DFT results

## cubic yttria (space group Ia-3, cubic), complex formed by an Al-on-Y substitution and a Zr-on-Y substitution (Al_Y–Zr_Y), charge 0, spin 1/2, on the Y site with 6 O at a mean 2.28 Å and the Y site with 6 O at a mean 2.28 Å, about C1 symmetry, nucleus: Y with 6 O at 2.24 to 2.42 Å, with the most spin
r²SCAN on HSE06 geometries results
remark: hardly checked against measurements for such a metal; the orbital term is left out, and may be large; the isotropic part lacks core polarization
isotropic hyperfine constant a of yttrium-89: -47.9 MHz
A_dip(⁸⁹Y) (A∥ = A_iso + 2A_dip): -4.62 MHz

## ferroelectric orthorhombic hafnia, complex formed by an Y-on-Hf substitution and an Y-on-Hf substitution (Y_Hf–Y_Hf), charge -1, spin 1/2, about C1 symmetry, nucleus: Y with 8 O at 2.15 to 3.02 Å, part of the defect, 2.38 Å from the atom with the most spin
r²SCAN on HSE06 geometries results
remark: this charge is never the stable one; the electron may be partly the host's own; the isotropic part lacks core polarization
isotropic hyperfine constant a of yttrium-89: 1.19 MHz
A_dip(⁸⁹Y) (A∥ = A_iso + 2A_dip): -0.56 MHz

## baddeleyite (zirconium dioxide), complex formed by a Cl-on-O substitution and an Y-on-Zr substitution (Cl_O–Y_Zr), charge -1, spin 1/2, on the O site with 3 Zr at a mean 2.09 Å, about C1 symmetry, nucleus: Y with 6 O at 2.16 to 2.35 Å and 1 Cl at 2.67 Å, part of the defect, 3.65 Å from the atom with the most spin
DD-PBE0 on HSE06 geometries results
remark: hardly checked against measurements for such a metal; the isotropic part lacks core polarization
isotropic hyperfine constant a of yttrium-89: 0.33 MHz
A_dip(⁸⁹Y) (A∥ = A_iso + 2A_dip): 0.06 MHz